Q: What does r²SCAN give for HfZrS3 (C2/m) (+2.4% uniaxial strain along [100])?
A: The electronic density of states near the Fermi level (within about 0.2 eV) is 0.454 states/eV per atom, the total energy per atom referenced to zero strain is 4.268 meV/atom and the uniaxial stress (tension positive) is 2.827 GPa.

Q: What does r2SCAN+SOC give for rhombohedral Ta4C3P (R-3m)?
A: The electronic density of states near the Fermi level (within about 0.2 eV) is 0.370 states/eV per atom.

Task: estimate the OFR2 result for tetragonal Cu3BiTe4 (I-42m).
Answer: electronic density of states near the Fermi level (within about 0.2 eV) 0.594 states/eV per atom

Q: What does BLYP give for Mo3Pt3Co2 (Pmm2) (+1.5% shear strain between [001] and [100])?
A: The electronic density of states near the Fermi level (within about 0.2 eV) is 0.998 states/eV per atom, the near-E_F spin polarization is -20.11 % and the largest local magnetic moment (spin contribution) is 1.353 Bohr magnetons.

Q: What does AM05 give for tetragonal AuAlTi2O6 (P4/mmm) (under 12 GPa pressure) (remark: doubtful: the average over energy may be far from the value at the Fermi level itself, and can even change the other way)?
A: The electronic density of states near the Fermi level (within about 0.2 eV) is 0.209 states/eV per atom.

Task: estimate the optB88-vdW result for orthorhombic V3B4 (Immm).
Answer: electronic density of states near the Fermi level (within about 0.2 eV) 0.422 states/eV per atom

Q: What does LDA give for MnFe2Si (Fm-3m) (+1% biaxial strain in the (001) plane)?
A: The electronic density of states near the Fermi level (within about 0.2 eV) is 0.958 states/eV per atom, the mean Fermi velocity ⟨v_F⟩ is 1.391 10⁵ m/s, the near-E_F spin polarization is 94.84 %, the largest local magnetic moment (spin contribution) is 2.306 Bohr magnetons, the E_MCA (positive: easy axis, negative: easy plane) is -0.007 meV/atom and the K_u is -0.117 MJ/m³.

Q: What does GGA-PBEsol give for monoclinic MgSn2HgTe4 (P2/m)?
A: The electronic density of states near the Fermi level (within about 0.2 eV) is 0.302 states/eV per atom.

Q: What does GGA-PBEsol give for rhombohedral Li2CaAg2Sb2 (R-3m) (cell parameters taken from Li2CaAg2As2)?
A: The electronic density of states near the Fermi level (within about 0.2 eV) is 0.172 states/eV per atom.

Q: What does rev-vdW-DF2 give for rhombohedral BaTiP2 (R-3m)?
A: The electronic density of states near the Fermi level (within about 0.2 eV) is 0.278 states/eV per atom and the mean Fermi velocity ⟨v_F⟩ is 4.770 10⁵ m/s.

Q: What does MS0 give for tetragonal Ag5Cu3 (I4mm)?
A: The electronic density of states near the Fermi level (within about 0.2 eV) is 0.252 states/eV per atom.

Task: estimate the HISS result for tetragonal Mn3NbFe2 (P4/mmm).
Answer: electronic density of states near the Fermi level (within about 0.2 eV) 0.370 states/eV per atom, near-E_F spin polarization -14.28 % and largest local magnetic moment (spin contribution) 4.307 Bohr magnetons